[DFT-LDA] Rh6Zr2B in Fm-3m, no. 225: density of states within about 0.2 eV of the Fermi level = 0.625 states/eV per atom